We ran r2SCAN on quaternary Heusler MnRhCoSn (space group F-43m) and found that its Debye characteristic temperature from elastic data is 380.6 K.
We ran PBEsol on AlIn$_{5}$P$_{3}$Sb$_{3}$ (space group Amm2, orthorhombic) and found that its Debye characteristic temperature from elastic data is 217.4 K.